Computed values

At the rSCAN level, ScInAl2N4 in P3m1 (-0.75% biaxial strain in the (11-20) plane) shows a volume of 13 Å³ per atom.